First-principles data

| formula | space group | functional | result |
|---|---|---|---|
| Be3Co | I4/mmm, No. 139 | DFT (r2SCAN) | ΔH_f -0.22 eV atom⁻¹ |
| HeBa3In2O6 | I4/mmm | r²SCAN+rVV10 | K_0 103 GPa |